Relaxed structures from a DFT study of the reaction O-H* + Zr(MeCp)2Me(OMe) → O-Zr(MeCp)2(OMe)* + CH4 (first ligand exchange) on hydroxylated monoclinic ZrO2(-111), with 4.5 bridging OH per nm²

They can include metastable forms, forms that only their symmetry keeps from distorting, and reference structures, such as a clean host or a free molecule. Many lattices were held, and may come from another functional. Learned potentials proposed many of the starting structures, and made any amorphous part.

A slab (12 H, 78 O and 36 Zr atoms), relaxed in r2SCAN+rVV10 with the first 45 atoms held:
126
Lattice="11.9703 0 0 -4.9808 11.1149 0 0 0 30" pbc="T T F"
H 0.136 2.003 6.001
H 6.455 5.707 6.001
H 0.808 9.414 6
H 7.439 2.71 6.131
H 1.79 6.416 6.131
H -3.862 10.115 6.135
O -0.314 2.757 6.399
O 6.005 6.461 6.4
O 0.357 10.167 6.4
O 7.946 3.331 6.665
O 2.297 7.037 6.664
O -3.355 10.739 6.665
O 10.665 0.424 7.316
O 5.014 4.129 7.315
O -0.636 7.834 7.316
O 4.15 0.677 7.63
O 8.146 0.699 7.563
Zr 9.684 2.355 7.648
O -1.501 4.382 7.631
O 2.496 4.404 7.561
Zr 4.033 6.059 7.648
O -3.154 8.109 7.562
O 4.819 8.087 7.63
Zr -1.617 9.764 7.648
Zr 3.741 2.632 8.046
Zr -1.91 6.337 8.046
Zr 4.411 10.042 8.046
Zr 6.226 0.108 8.101
Zr 0.575 3.813 8.1
Zr 6.894 7.518 8.101
O 1.75 2.014 8.175
O 8.07 5.719 8.178
O 2.42 9.424 8.178
Zr 0.501 0.4 8.405
Zr 6.821 4.106 8.405
Zr 1.17 7.811 8.405
O 5.89 2.14 8.743
O 0.24 5.845 8.743
O 6.559 9.55 8.743
O -0.659 2.231 9.026
O 5.661 5.936 9.027
O 0.01 9.641 9.027
O 8.57 3.07 9.241
O 2.919 6.775 9.241
O -2.731 10.48 9.24
O 3.796 3.01 9.991
O -1.853 6.719 9.988
O 4.467 10.421 9.991
O 6.684 0.195 10.321
O 1.035 3.899 10.318
O 7.355 7.608 10.32
O 0.243 0.315 10.546
O 6.561 4.018 10.547
O 0.912 7.724 10.548
Zr 5.56 2.031 10.847
Zr -0.087 5.734 10.844
Zr 6.233 9.442 10.844
O 4.247 0.463 11.02
O -1.406 4.169 11.013
O 4.917 7.873 11.021
Zr -0.286 2.341 11.171
Zr 6.037 6.044 11.174
Zr 0.389 9.749 11.172
Zr 8.616 3.554 11.265
Zr 2.969 7.256 11.267
Zr -2.682 10.968 11.266
O 9.739 1.726 11.422
O 4.091 5.428 11.42
O -1.562 9.139 11.421
Zr 8.424 0.158 11.59
Zr 2.772 3.862 11.591
Zr -2.877 7.57 11.587
O 1.773 1.874 11.891
O 8.094 5.578 11.888
O 2.448 9.282 11.888
O 7.302 1.992 12.117
O 1.652 5.695 12.115
O -4.002 9.41 12.124
O 4.54 2.881 12.446
O -1.115 6.59 12.434
O 5.221 10.303 12.442
O -0.222 2.834 13.193
O 6.09 6.532 13.203
O 0.444 10.234 13.199
O 8.997 3.658 13.401
O 3.337 7.358 13.404
O -2.325 11.075 13.407
O 8.098 0.043 13.693
O 2.445 3.748 13.696
O -3.211 7.458 13.69
Zr 1.526 1.794 14.035
Zr 7.839 5.485 14.03
Zr 2.191 9.182 14.029
Zr 7.772 2.08 14.339
O 6.591 3.875 14.266
Zr 2.11 5.779 14.345
O 0.937 7.578 14.281
Zr -3.526 9.495 14.338
O 0.277 0.176 14.353
Zr 4.603 3.255 14.388
Zr -1.058 6.96 14.374
Zr 5.267 10.656 14.384
O 9.839 1.498 14.827
Zr -1.347 3.564 14.783
O 0.168 5.179 14.804
O 4.19 5.214 14.797
Zr 4.966 7.239 14.797
O -1.462 8.923 14.777
Zr -0.676 10.948 14.794
O 5.85 1.486 14.874
O 6.51 8.892 14.869
O 3.331 1.75 15.116
O -2.34 5.482 15.13
O 3.989 9.167 15.125
O 0.35 2.572 15.775
O 6.707 6.262 15.772
O 1.061 9.969 15.771
O 8.661 3.144 16.037
O 3.005 6.837 16.038
O -2.59 10.532 16.059
H 0.02 1.804 16.256
H 7.22 6.885 16.3
H 1.571 10.595 16.298
H 8.208 3.898 16.435
H 2.552 7.588 16.441
H 1.991 0.197 16.46

A slab (13 C, 28 H, 79 O and 37 Zr atoms), relaxed in r2SCAN+rVV10 with the first 45 atoms held:
157
Lattice="11.9703 0 0 -4.9808 11.1149 0 0 0 30" pbc="T T F"
H 0.136 2.003 6.001
H 6.455 5.707 6.001
H 0.808 9.414 6
H 7.439 2.711 6.131
H 1.79 6.416 6.131
H -3.862 10.115 6.135
O -0.314 2.757 6.399
O 6.005 6.461 6.4
O 0.357 10.167 6.4
O 7.946 3.331 6.665
O 2.297 7.037 6.664
O -3.355 10.739 6.665
O 10.665 0.424 7.316
O 5.014 4.129 7.315
O -0.636 7.834 7.316
O 4.149 0.677 7.63
O 8.146 0.699 7.563
Zr 9.684 2.355 7.648
O -1.501 4.382 7.631
O 2.496 4.404 7.561
Zr 4.033 6.059 7.648
O -3.155 8.109 7.562
O 4.819 8.087 7.63
Zr -1.617 9.764 7.648
Zr 3.741 2.632 8.046
Zr -1.91 6.337 8.046
Zr 4.411 10.042 8.046
Zr 6.226 0.108 8.101
Zr 0.575 3.813 8.1
Zr 6.894 7.518 8.101
O 1.751 2.014 8.175
O 8.07 5.719 8.178
O 2.42 9.424 8.178
Zr 0.501 0.4 8.405
Zr 6.821 4.106 8.405
Zr 1.17 7.811 8.405
O 5.89 2.14 8.743
O 0.24 5.845 8.743
O 6.559 9.55 8.743
O -0.659 2.231 9.026
O 5.661 5.936 9.027
O 0.01 9.641 9.027
O 8.57 3.07 9.241
O 2.919 6.775 9.241
O -2.731 10.48 9.241
O 3.791 3.012 9.977
O -1.865 6.69 9.996
O 4.471 10.425 9.998
O 6.686 0.179 10.312
O 1.017 3.902 10.308
O 7.355 7.59 10.338
O 0.242 0.314 10.544
O 6.571 4.025 10.542
O 0.917 7.727 10.547
Zr 5.563 2.027 10.84
Zr -0.096 5.732 10.841
Zr 6.225 9.45 10.869
O 4.252 0.466 11.038
O 4.923 7.879 11.039
O -1.405 4.162 11.086
Zr -0.274 2.333 11.168
Zr 6.042 6.035 11.176
Zr 0.394 9.746 11.164
Zr -2.679 10.961 11.25
Zr 8.612 3.526 11.293
Zr 2.972 7.265 11.258
O 9.751 1.725 11.433
O 4.082 5.448 11.388
O -1.572 9.129 11.391
Zr 8.439 0.158 11.599
Zr 2.774 3.877 11.563
Zr -2.878 7.562 11.598
O 1.79 1.879 11.858
O 8.103 5.531 11.943
O 2.466 9.296 11.897
O 7.297 1.981 12.071
O 1.639 5.698 12.106
O -3.995 9.408 12.115
O 4.554 2.974 12.397
O -1.095 6.616 12.441
O 5.24 10.325 12.48
O -0.226 2.764 13.216
O 6.074 6.474 13.212
O 0.421 10.139 13.183
O 3.307 7.33 13.384
O -2.313 11.07 13.387
O 8.939 3.561 13.56
O 8.176 0.085 13.725
O 2.442 3.747 13.664
O -3.227 7.451 13.694
Zr 1.553 1.766 14.005
Zr 2.16 9.182 14.019
Zr 7.81 5.454 14.075
O 0.257 0.185 14.274
Zr 2.141 5.792 14.317
Zr -3.547 9.489 14.321
O 5.663 1.411 14.449
Zr 7.646 2.001 14.422
Zr 4.557 3.244 14.353
Zr -1.067 6.978 14.376
O 0.942 7.587 14.36
O 6.576 3.849 14.498
Zr 5.293 10.669 14.467
Zr -1.236 3.613 14.796
O 0.187 5.201 14.83
O 4.165 5.223 14.787
Zr 4.956 7.239 14.793
O -1.474 8.915 14.786
O 6.487 8.907 14.808
Zr -0.701 10.955 14.769
O 3.98 9.124 15.02
O -2.34 5.469 15.09
O 9.808 1.63 15.24
O 3.3 1.782 15.163
O 0.546 2.594 15.709
O 6.698 6.331 15.787
O 1.103 10.118 15.751
O -2.651 10.532 16.012
O 3.022 6.839 16.05
H 1.598 10.858 16.149
H 7.17 6.99 16.311
H 1.843 0.133 16.441
O 7.52 1.642 16.412
H 1.053 3.1 16.35
H 2.565 7.602 16.425
H 4.182 10.636 16.608
H -0.421 1.075 16.789
O 10.211 3.582 16.976
H -0.497 5.185 17.304
C 5.032 10.57 17.289
Zr 9.175 1.81 17.43
C 11.179 0.294 17.453
H -2.212 5.496 17.635
C -1.415 4.751 17.713
H 5.52 1.797 18.07
H 5.907 3.522 18.092
C 5.129 9.517 18.221
H 4.386 8.743 18.368
H 1.531 1.22 18.491
C 6.97 10.847 18.487
C 5.923 2.604 18.686
H -1.245 4.506 18.763
H -2.878 10.7 18.84
C 6.319 9.681 18.936
C 1.273 0.283 18.997
C 7.303 2.28 19.145
H 8.277 4.273 19.238
H 7.283 0.06 19.287
C 7.819 0.992 19.416
C 8.354 3.202 19.373
H 5.256 2.744 19.544
H 6.665 9.043 19.742
C 9.492 2.485 19.838
C 9.162 1.119 19.856
H 9.829 0.303 20.103
H 1.227 0.495 20.071
H 10.453 2.901 20.111

A slab (13 C, 28 H, 79 O and 37 Zr atoms), relaxed in r2SCAN+rVV10 with the first 45 atoms held:
157
Lattice="11.9703 0 0 -4.9808 11.1149 0 0 0 30" pbc="T T F"
H 0.136 2.003 6.001
H 6.455 5.707 6.001
H 0.808 9.414 6
H 7.439 2.711 6.131
H 1.79 6.416 6.131
H -3.862 10.115 6.135
O -0.314 2.757 6.399
O 6.005 6.461 6.4
O 0.357 10.167 6.4
O 7.946 3.331 6.665
O 2.297 7.037 6.664
O -3.355 10.739 6.665
O 10.665 0.424 7.316
O 5.014 4.129 7.315
O -0.636 7.834 7.316
O 4.149 0.677 7.63
O 8.146 0.699 7.563
Zr 9.684 2.355 7.648
O -1.501 4.382 7.631
O 2.496 4.404 7.561
Zr 4.033 6.059 7.648
O -3.155 8.109 7.562
O 4.819 8.087 7.63
Zr -1.617 9.764 7.648
Zr 3.741 2.632 8.046
Zr -1.91 6.337 8.046
Zr 4.411 10.042 8.046
Zr 6.226 0.108 8.101
Zr 0.575 3.813 8.1
Zr 6.894 7.518 8.101
O 1.751 2.014 8.175
O 8.07 5.719 8.178
O 2.42 9.424 8.178
Zr 0.501 0.4 8.405
Zr 6.821 4.106 8.405
Zr 1.17 7.811 8.405
O 5.89 2.14 8.743
O 0.24 5.845 8.743
O 6.559 9.55 8.743
O -0.659 2.231 9.026
O 5.661 5.936 9.027
O 0.01 9.641 9.027
O 8.57 3.07 9.241
O 2.919 6.775 9.241
O -2.731 10.48 9.241
O 3.791 3.011 9.977
O -1.865 6.69 9.996
O 4.471 10.424 9.998
O 6.686 0.179 10.312
O 1.017 3.901 10.308
O 7.355 7.59 10.338
O 0.242 0.314 10.544
O 6.57 4.025 10.542
O 0.917 7.727 10.547
Zr 5.563 2.027 10.841
Zr -0.096 5.732 10.841
Zr 6.225 9.45 10.869
O 4.252 0.466 11.039
O 4.923 7.879 11.04
O -1.404 4.162 11.087
Zr -0.274 2.333 11.168
Zr 6.041 6.035 11.176
Zr 0.394 9.746 11.164
Zr -2.679 10.961 11.25
Zr 8.612 3.526 11.292
Zr 2.971 7.265 11.258
O 9.751 1.725 11.433
O 4.082 5.448 11.387
O -1.572 9.129 11.391
Zr 8.439 0.158 11.599
Zr 2.774 3.878 11.563
Zr -2.878 7.562 11.598
O 1.789 1.879 11.858
O 8.104 5.531 11.942
O 2.466 9.296 11.898
O 7.297 1.981 12.071
O 1.639 5.698 12.106
O -3.995 9.408 12.116
O 4.554 2.976 12.397
O -1.094 6.617 12.44
O 5.24 10.325 12.481
O -0.227 2.763 13.217
O 6.074 6.474 13.211
O 0.419 10.137 13.183
O 3.307 7.33 13.385
O -2.313 11.07 13.388
O 8.938 3.56 13.56
O 8.176 0.084 13.724
O 2.442 3.747 13.664
O -3.228 7.452 13.693
Zr 1.553 1.766 14.006
Zr 2.16 9.182 14.019
Zr 7.81 5.454 14.073
O 0.257 0.184 14.276
Zr 2.141 5.792 14.319
Zr -3.547 9.489 14.322
O 5.661 1.41 14.445
Zr 7.644 2 14.419
Zr 4.557 3.244 14.353
Zr -1.066 6.978 14.376
O 0.942 7.587 14.361
O 6.575 3.848 14.498
Zr 5.293 10.669 14.469
Zr -1.237 3.613 14.797
O 0.187 5.201 14.831
O 4.165 5.222 14.787
Zr 4.956 7.239 14.793
O -1.475 8.913 14.789
O 6.487 8.907 14.81
Zr -0.702 10.954 14.77
O 3.98 9.124 15.02
O -2.341 5.469 15.086
O 9.807 1.63 15.24
O 3.3 1.783 15.165
O 0.543 2.594 15.71
O 6.699 6.331 15.786
O 1.103 10.119 15.75
O -2.651 10.533 16.014
O 3.024 6.839 16.051
H 1.599 10.86 16.146
H 7.172 6.99 16.308
H 1.845 0.135 16.442
O 7.516 1.637 16.409
H 1.05 3.101 16.351
H 2.567 7.602 16.426
H 4.181 10.633 16.607
H -0.427 1.079 16.792
O 10.2 3.588 16.974
H -0.566 5.24 17.282
C 5.029 10.571 17.291
Zr 9.169 1.81 17.428
C 11.173 0.298 17.456
H -2.286 5.483 17.644
C -1.46 4.769 17.706
H 5.531 1.796 18.03
H 5.881 3.526 18.131
C 5.127 9.521 18.225
H 4.386 8.744 18.371
H 1.515 1.239 18.505
C 6.963 10.856 18.494
C 5.911 2.584 18.685
H -1.261 4.529 18.753
C 6.314 9.69 18.945
H -2.887 10.723 18.863
C 1.259 0.302 19.011
C 7.294 2.27 19.143
H 8.253 4.27 19.236
H 7.288 0.05 19.287
C 7.819 0.986 19.414
C 8.337 3.199 19.37
H 5.233 2.674 19.541
C 9.481 2.491 19.836
H 6.657 9.056 19.755
C 9.16 1.123 19.855
H 9.832 0.311 20.103
H 1.204 0.516 20.084
H 10.439 2.914 20.107

A slab (13 C, 28 H, 79 O and 37 Zr atoms), relaxed in r2SCAN+rVV10 with the first 45 atoms held:
157
Lattice="11.9703 0 0 -4.9808 11.1149 0 0 0 30" pbc="T T F"
H 0.136 2.003 6.001
H 6.455 5.707 6.001
H 0.808 9.414 6
H 7.439 2.711 6.131
H 1.79 6.416 6.131
H -3.862 10.115 6.135
O -0.314 2.757 6.399
O 6.005 6.461 6.4
O 0.357 10.167 6.4
O 7.946 3.331 6.665
O 2.297 7.037 6.664
O -3.355 10.739 6.665
O 10.665 0.424 7.316
O 5.014 4.129 7.315
O -0.636 7.834 7.316
O 4.149 0.677 7.63
O 8.146 0.699 7.563
Zr 9.684 2.355 7.648
O -1.501 4.382 7.631
O 2.496 4.404 7.561
Zr 4.033 6.059 7.648
O -3.155 8.109 7.562
O 4.819 8.087 7.63
Zr -1.617 9.764 7.648
Zr 3.741 2.632 8.046
Zr -1.91 6.337 8.046
Zr 4.411 10.042 8.046
Zr 6.226 0.108 8.101
Zr 0.575 3.813 8.1
Zr 6.894 7.518 8.101
O 1.751 2.014 8.175
O 8.07 5.719 8.178
O 2.42 9.424 8.178
Zr 0.501 0.4 8.405
Zr 6.821 4.106 8.405
Zr 1.17 7.811 8.405
O 5.89 2.14 8.743
O 0.24 5.845 8.743
O 6.559 9.55 8.743
O -0.659 2.231 9.026
O 5.661 5.936 9.027
O 0.01 9.641 9.027
O 8.57 3.07 9.241
O 2.919 6.775 9.241
O -2.731 10.48 9.241
O 3.805 3.019 9.991
O -1.849 6.742 9.975
O 4.477 10.424 9.989
O 6.681 0.208 10.312
O 1.033 3.89 10.313
O 7.346 7.613 10.323
O 0.248 0.319 10.548
O 6.558 4.018 10.549
O 0.903 7.718 10.54
Zr -0.099 5.736 10.84
Zr 6.234 9.447 10.849
Zr 5.559 2.035 10.855
O 4.243 0.466 10.998
O -1.408 4.158 10.986
O 4.919 7.875 11.041
Zr -0.284 2.339 11.169
Zr 6.04 6.045 11.189
Zr 0.388 9.747 11.157
Zr 8.618 3.555 11.255
Zr 2.972 7.269 11.27
Zr -2.675 10.973 11.269
O 9.741 1.726 11.418
O 4.095 5.438 11.448
O -1.548 9.138 11.447
Zr 8.423 0.159 11.579
Zr 2.78 3.854 11.576
Zr -2.879 7.567 11.576
O 2.444 9.298 11.83
O 1.784 1.876 11.897
O 8.101 5.582 11.863
O 7.298 1.993 12.12
O 1.67 5.683 12.068
O -3.99 9.421 12.114
O -1.2 6.512 12.411
O 4.546 2.895 12.469
O 5.212 10.297 12.452
O -0.213 2.841 13.194
O 6.111 6.477 13.228
O 0.452 10.342 13.191
O 8.983 3.656 13.386
O -2.29 11.092 13.429
O 3.374 7.407 13.486
O 8.113 0.039 13.676
O 2.465 3.778 13.69
O -3.197 7.48 13.695
O 0.844 7.598 13.808
Zr 1.537 1.792 14.041
Zr 7.87 5.474 14.009
Zr 2.113 9.199 13.986
Zr 2.068 5.82 14.236
O 0.261 0.193 14.278
Zr 7.746 2.08 14.322
O 6.57 3.886 14.279
Zr -1.058 6.994 14.342
Zr -3.51 9.525 14.316
Zr 4.576 3.318 14.415
Zr 5.247 10.686 14.389
O 9.84 1.528 14.776
Zr -1.349 3.564 14.765
O 0.183 5.227 14.76
O 6.468 8.912 14.78
O -1.437 8.963 14.768
Zr -0.609 10.952 14.824
O 5.833 1.507 14.882
Zr 5.057 7.279 14.869
O 4.08 5.31 14.981
O 3.336 1.787 15.137
O -2.311 5.464 15.1
O 3.88 9.197 15.256
O 6.825 6.257 15.744
O 0.386 2.603 15.77
O 1.257 9.822 15.756
O 8.657 3.15 16.015
O 2.093 7.044 16.064
O -2.651 10.532 16.059
H 0.884 3.206 16.334
H 8.205 3.899 16.422
H 7.307 6.765 16.404
H 1.206 6.851 16.443
H 1.872 0.162 16.469
H 10.995 0.284 16.88
H 8.463 0.979 16.91
O 4.501 7.518 16.977
H -1.336 7.891 17.087
Zr 2.657 8.875 17.069
H 6.182 9.62 17.078
H -0.822 5.255 17.371
C -0.495 7.434 17.6
C 5.878 10.55 17.566
C 8.385 0.197 17.654
H 3.703 5.757 17.719
H 5.477 5.848 17.715
C -0.238 6.069 17.786
C 4.558 6.422 17.876
C 4.476 10.492 18.072
H 2.135 4.207 18.161
H 6.276 0.35 18.339
C 0.478 8.167 18.336
H 6.58 10.724 18.388
C 2.27 11.008 18.436
C 0.895 5.92 18.618
H 0.327 9.197 18.631
H 4.543 6.777 18.914
C 1.53 4.619 18.983
C 1.322 7.207 18.985
C 3.99 9.662 19.112
H 0.778 3.864 19.235
C 2.637 9.998 19.352
H 4.57 8.923 19.649
H 2.089 7.406 19.724
H 2.199 4.723 19.841
H 1.996 9.559 20.101

A slab (13 C, 28 H, 79 O and 37 Zr atoms), relaxed in r2SCAN+rVV10 with the first 45 atoms held:
157
Lattice="11.9703 0 0 -4.9808 11.1149 0 0 0 30" pbc="T T F"
H 0.136 2.003 6.001
H 6.455 5.707 6.001
H 0.808 9.414 6
H 7.439 2.71 6.131
H 1.79 6.416 6.131
H -3.862 10.115 6.135
O -0.314 2.757 6.399
O 6.005 6.461 6.4
O 0.357 10.167 6.4
O 7.946 3.331 6.665
O 2.297 7.037 6.664
O -3.355 10.739 6.665
O 10.665 0.424 7.316
O 5.014 4.129 7.315
O -0.636 7.834 7.316
O 4.15 0.677 7.63
O 8.146 0.699 7.563
Zr 9.684 2.355 7.648
O -1.501 4.382 7.631
O 2.496 4.404 7.561
Zr 4.033 6.059 7.648
O -3.154 8.109 7.562
O 4.819 8.087 7.63
Zr -1.617 9.764 7.648
Zr 3.741 2.632 8.046
Zr -1.91 6.337 8.046
Zr 4.411 10.042 8.046
Zr 6.226 0.108 8.101
Zr 0.575 3.813 8.1
Zr 6.894 7.518 8.101
O 1.75 2.014 8.175
O 8.07 5.719 8.178
O 2.42 9.424 8.178
Zr 0.501 0.4 8.405
Zr 6.821 4.106 8.405
Zr 1.17 7.811 8.405
O 5.89 2.14 8.743
O 0.24 5.845 8.743
O 6.559 9.55 8.743
O -0.659 2.231 9.026
O 5.661 5.936 9.027
O 0.01 9.641 9.027
O 8.57 3.07 9.241
O 2.919 6.775 9.241
O -2.731 10.48 9.24
O 3.789 2.99 9.999
O -1.847 6.721 9.989
O 4.462 10.425 9.98
O 6.673 0.204 10.316
O 1.038 3.889 10.333
O 7.35 7.592 10.307
O 0.249 0.32 10.543
O 6.561 4.017 10.545
O 0.912 7.721 10.548
Zr 5.555 2.029 10.849
Zr 6.232 9.441 10.84
Zr -0.088 5.738 10.855
O -1.399 4.174 11.026
O 4.923 7.874 11.043
O 4.243 0.458 11.064
Zr -0.282 2.334 11.173
Zr 6.04 6.035 11.17
Zr 0.395 9.749 11.175
Zr 8.618 3.564 11.259
Zr 2.973 7.252 11.253
Zr -2.685 10.942 11.29
O 9.731 1.747 11.398
O 4.079 5.419 11.398
O -1.549 9.135 11.442
Zr 8.426 0.177 11.572
Zr 2.774 3.849 11.604
Zr -2.877 7.566 11.578
O 1.783 1.838 11.926
O 8.106 5.585 11.884
O 2.463 9.287 11.858
O 7.297 2.005 12.121
O 1.655 5.692 12.122
O -4.005 9.395 12.073
O 5.227 10.381 12.402
O 4.553 2.893 12.458
O -1.102 6.603 12.453
O -0.243 2.781 13.2
O 6.07 6.419 13.193
O 0.468 10.239 13.206
O 8.976 3.672 13.4
O 3.351 7.361 13.387
O -2.375 11.012 13.534
O 8.103 0.049 13.673
O 2.431 3.731 13.707
O -3.19 7.454 13.683
Zr 7.828 5.486 14.033
Zr 2.225 9.181 13.997
Zr 1.505 1.748 14.058
O 0.937 7.598 14.238
Zr 7.783 2.092 14.335
Zr 2.107 5.784 14.318
Zr 4.593 3.245 14.403
O 6.591 3.878 14.352
Zr -1.056 7.012 14.399
Zr -3.618 9.404 14.396
Zr 5.239 10.657 14.357
O 0.268 0.144 14.505
O 6.345 8.821 14.488
O 9.827 1.529 14.793
Zr -1.362 3.563 14.785
O 0.182 5.216 14.843
O 4.17 5.192 14.818
Zr 4.959 7.245 14.771
Zr -0.599 10.943 14.83
O 5.858 1.484 14.89
O -1.468 8.997 14.897
O 3.317 1.721 15.135
O -2.32 5.49 15.121
O 3.969 9.195 15.16
O 0.391 2.663 15.75
O 1.198 9.974 15.729
O 6.757 6.402 15.763
O 8.692 3.158 16.047
O 2.993 6.852 16.02
H 7.271 7.137 16.143
H 0.9 3.335 16.217
H 1.738 10.587 16.237
H 8.24 3.917 16.437
H 2.557 7.635 16.379
O -3.698 9.093 16.403
H 0.242 8.299 16.789
H 0.132 0.83 16.881
H -0.12 6.543 16.877
O -1.244 10.715 17.097
H 2.695 2.186 17.378
H -2.735 6.504 17.436
H 5.094 1.119 17.519
C 0.036 7.46 17.461
C 0.398 0.478 17.866
C 4.698 0.195 17.961
H 0.947 7.28 18.043
Zr -2.877 9.683 18.033
H 0.549 10.617 18.141
C -2.406 7.143 18.247
H 5.965 9.914 18.216
C 2.241 2.24 18.372
H 1.603 3.131 18.409
C -1.123 7.71 18.36
C 6.773 10.538 18.579
C 1.425 1.025 18.674
H 4.26 0.454 18.933
H 3.031 2.385 19.111
C -3.187 7.567 19.353
C -1.108 8.493 19.548
H 7.757 7.288 19.552
C -4.545 10.411 19.823
C 1.463 0.272 19.875
H -0.255 9.039 19.93
C -2.362 8.375 20.176
H 7.18 9.7 20.598
H 2.139 0.445 20.703
H -2.645 8.836 21.11

A slab (13 C, 28 H, 79 O and 37 Zr atoms), relaxed in r2SCAN+rVV10 with the first 45 atoms held:
157
Lattice="11.9703 0 0 -4.9808 11.1149 0 0 0 30" pbc="T T F"
H 0.136 2.003 6.001
H 6.455 5.707 6.001
H 0.808 9.414 6
H 7.439 2.71 6.131
H 1.79 6.416 6.131
H -3.862 10.115 6.135
O -0.314 2.757 6.399
O 6.005 6.461 6.4
O 0.357 10.167 6.4
O 7.946 3.331 6.665
O 2.297 7.037 6.664
O -3.355 10.739 6.665
O 10.665 0.424 7.316
O 5.014 4.129 7.315
O -0.636 7.834 7.316
O 4.15 0.677 7.63
O 8.146 0.699 7.563
Zr 9.684 2.355 7.648
O -1.501 4.382 7.631
O 2.496 4.404 7.561
Zr 4.033 6.059 7.648
O -3.154 8.109 7.562
O 4.819 8.087 7.63
Zr -1.617 9.764 7.648
Zr 3.741 2.632 8.046
Zr -1.91 6.337 8.046
Zr 4.411 10.042 8.046
Zr 6.226 0.108 8.101
Zr 0.575 3.813 8.1
Zr 6.894 7.518 8.101
O 1.75 2.014 8.175
O 8.07 5.719 8.178
O 2.42 9.424 8.178
Zr 0.501 0.4 8.405
Zr 6.821 4.106 8.405
Zr 1.17 7.811 8.405
O 5.89 2.14 8.743
O 0.24 5.845 8.743
O 6.559 9.55 8.743
O -0.659 2.231 9.026
O 5.661 5.936 9.027
O 0.01 9.641 9.027
O 8.57 3.07 9.241
O 2.919 6.775 9.241
O -2.731 10.48 9.24
O 3.797 3.012 9.993
O -1.85 6.73 9.991
O 4.477 10.446 9.972
O 6.676 0.205 10.313
O 1.037 3.899 10.322
O 7.356 7.599 10.312
O 0.246 0.317 10.549
O 6.566 4.026 10.546
O 0.905 7.718 10.547
Zr 5.556 2.036 10.848
Zr 6.237 9.439 10.836
Zr -0.093 5.738 10.854
O 4.244 0.463 11.031
O -1.411 4.175 10.995
O 4.918 7.865 10.998
Zr -0.278 2.339 11.178
Zr 6.037 6.047 11.17
Zr 2.972 7.248 11.248
Zr 0.388 9.753 11.171
Zr 8.62 3.567 11.26
Zr -2.683 10.963 11.288
O 9.747 1.735 11.44
O 4.094 5.422 11.419
O -1.551 9.142 11.448
Zr 8.422 0.169 11.558
Zr 2.77 3.855 11.597
Zr -2.875 7.575 11.59
O 2.457 9.283 11.832
O 1.793 1.867 11.898
O 8.097 5.594 11.898
O 7.304 2.006 12.11
O 1.653 5.691 12.118
O -3.999 9.397 12.09
O 5.158 10.249 12.401
O 4.544 2.882 12.453
O -1.118 6.597 12.46
O -0.202 2.91 13.169
O 6.101 6.547 13.207
O 0.47 10.248 13.203
O 9.003 3.683 13.397
O 3.349 7.348 13.382
O -2.298 11.064 13.483
O 8.111 0.055 13.663
O 2.444 3.741 13.706
O -3.185 7.506 13.712
O 0.208 0.199 14.016
Zr 1.539 1.768 14.042
Zr 7.842 5.503 14.035
Zr 2.243 9.168 13.959
O 0.927 7.597 14.233
Zr 7.793 2.096 14.321
O 6.598 3.887 14.254
Zr 2.096 5.781 14.331
Zr 5.251 10.679 14.325
Zr 4.605 3.264 14.394
Zr -1.065 7.032 14.399
Zr -3.585 9.532 14.35
O 9.837 1.517 14.813
Zr -1.335 3.594 14.752
O 0.164 5.217 14.842
O 4.172 5.215 14.811
Zr 4.962 7.253 14.785
O 6.47 8.918 14.827
O 5.892 1.5 14.91
Zr -0.563 10.97 14.852
O -1.503 9.019 14.953
O 3.358 1.742 15.119
O -2.336 5.521 15.129
O 3.997 9.167 15.102
O 0.318 2.532 15.709
O 1.256 9.932 15.675
O 6.677 6.256 15.772
O 8.672 3.166 16.032
O 2.975 6.863 16.024
H 0.049 1.741 16.193
H 1.806 10.529 16.19
O -3.382 10.599 16.178
H 8.218 3.921 16.426
H 2.52 7.642 16.368
H 7.159 6.741 16.45
H -3.175 7.67 16.65
H -0.025 8.283 16.796
H -0.577 6.611 17.116
H 1.85 2.587 17.24
O -0.732 10.917 17.177
C -0.408 7.601 17.563
C -2.961 8.024 17.65
H 6.096 0.512 17.799
H 4.658 2.386 17.85
Zr -2.653 10.583 17.944
C 1.843 2.007 18.149
H 0.828 9.888 18.091
C 0.364 10.877 18.078
C -1.665 8.099 18.198
H -0.269 1.272 18.278
H 0.383 7.461 18.306
H 6.998 8.549 18.48
C 8.072 8.49 18.608
C 0.736 1.307 18.683
C 4.242 2.554 18.849
C 2.942 1.839 19.016
H 4.084 3.632 18.957
H 0.033 11.114 19.096
C -1.8 8.638 19.506
H 4.984 2.251 19.589
C -3.171 8.841 19.77
C 1.156 0.682 19.88
C 2.525 1 20.078
H -0.987 8.803 20.201
H 0.529 0.106 20.543
H -3.587 9.195 20.7
H 3.136 0.682 20.914
